{"compound": "clean m-HfO2(001)", "system": "F atom (in C5HF6O2; bonded to C, and to Hf of the surface) of reacted hexafluoroacetylacetone (enol) (split into C5HF6O2 (on Hf and O) and H (on O)), at a coverage of 0.95/nm²", "method": "PBEsol ΔSCF on r²SCAN+rVV10 geometries", "remark": "not checked against measurements; the surface is metastable, as it has a lower form; other products may be lower", "core-level F 1s binding-energy shift (relative to F bonded to C in gaseous Hhfac, F-C 1.35 Å) [eV]": -1.22}
{"compound": "buckled-dimer Si0.5Ge0.5(100)p(2×2) surface without adsorbates", "system": "F atom (bonded to Si of the surface; F-surface Si 1.62 Å) of reacted XeF2 (split into Xe (with no bond to the surface) and 2 × F (on Si)), at a coverage of 0.82/nm²", "method": "r²SCAN ΔSCF on r²SCAN+rVV10 geometries", "remark": "not checked against measurements; one random arrangement of the alloy; other products may be lower", "F 1s binding energy shift relative to F bonded to Xe in gas-phase XeF2 [eV]": -1.28, "initial-state contribution to the F 1s core-level shift relative to F bonded to Xe in gas-phase XeF2 [eV]": 0.07, "final-state term of ΔBE(F 1s) vs. gas-phase XeF2 (reference F bonded to Xe) [eV]": -1.35}
{"compound": "4H-CSi", "space_group": "P63mc, #186", "system": "Ti–F complex (Ti_Si–F_i), 4H polytype, charge +1, on the Si site with 4 C at 1.88 to 1.89 Å, atom: F with 1 C at 1.45 Å and 1 Ti at 1.86 Å, part of the defect", "method": "r²SCAN ΔSCF", "remark": "such values missed their lab check, which had only other elements", "F 1s binding energy minus that of fluorine substituting for carbon in charge state +1 [eV]": -0.31, "initial-state component of the F 1s XPS chemical shift, referenced to fluorine substituting for carbon in the +1 charge state [eV]": -0.20, "core-hole screening contribution to the F 1s binding-energy shift with respect to substitutional F_C with charge +1 [eV]": -0.11}
{"compound": "α-cristobalite SiO2(101) with 2.4 OSiMe3 and 2.4 OH per nm²", "system": "F atom (bonded to Ta; accepting an H bond from O; one of 4 alike) of intact adsorbed TaF5, coverage 0.61 per nm²", "method": "r²SCAN ΔSCF on r²SCAN+rVV10 geometries", "remark": "not checked against measurements; one of several forms of this termination", "F 1s binding energy shift with respect to the mean F bonded to Ta in the free TaF5 molecule (5 atoms) [eV]": -2.46, "initial-state contribution to the F 1s core-level shift relative to F bonded to Ta in gaseous TaF5, a mean over 5 such atoms [eV]": -1.34, "final-state component of the F 1s core-level shift (CLS) vs. F bonded to Ta in gas-phase TaF5, mean of 5 such atoms [eV]": -1.12}
{"compound": "pristine surface of amorphous InGaZnO4", "system": "F atom (in ClF2; bonded to Cl, and to In of the surface) of reacted ClF3 (split into ClF2 (on In and O) and F (on Zn)), at a coverage of 0.86/nm²", "method": "PBEsol ΔSCF on r²SCAN+rVV10 geometries", "remark": "not checked against measurements; one small patch, and a learned potential made the glass; other products may be lower; less sure, as electrons probably drifted into a level that the hole pulls down", "F 1s binding energy shift with respect to the mean F bonded to Cl in the free ClF3 molecule (3 atoms) [eV]": -2.30}
{"compound": "clean β-Si3N4(0001) slab", "system": "F atom (bonded to Si of the surface; F-surface Si 1.61 Å) of reacted MoF6 (split into F3Mo (on N) and 3 × F (on Si)), at a coverage of 0.67/nm²", "method": "r²SCAN ΔSCF on r²SCAN+rVV10 geometries", "remark": "not checked against measurements; the surface is metastable, as it has a lower form; other products may be lower", "F 1s binding energy shift relative to F bonded to Mo in gas-phase MoF6 [eV]": -1.08, "initial-state contribution to the F 1s core-level shift relative to F bonded to Mo in gas-phase MoF6 [eV]": -0.54, "final-state term of ΔBE(F 1s) vs. gas-phase MoF6 (reference F bonded to Mo) [eV]": -0.54}
{"compound": "clean Cu(111)", "system": "F atom (bonded to C; one of 3 alike) of intact adsorbed CF3I, at a coverage of 1.14/nm²", "method": "RPBE ΔSCF on r²SCAN+rVV10 geometries", "remark": "not checked against measurements; a charge-transfer final state, so the main line may lie higher", "F 1s binding energy shift relative to F bonded to C in gas-phase CF3I (work function of the adsorbate-free surface added) [eV]": -2.25}
{"compound": "clean β-Ga2O3(010) slab", "system": "F atom (bonded to Mo; F-Mo 1.81 Å; one of 2 alike) of intact adsorbed MoF6, at a coverage of 0.73/nm²", "method": "PBEsol ΔSCF on r²SCAN+rVV10 geometries", "remark": "not checked against measurements; the surface is metastable, as it has a lower form; partly dissociated, with a bond stretched by over 18%; at best metastable, as a reacted form is lower; a bond of the surface opens; less sure, as electrons probably drifted into a level that the hole pulls down", "F 1s binding energy shift relative to F bonded to Mo in gas-phase MoF6 [eV]": -2.19}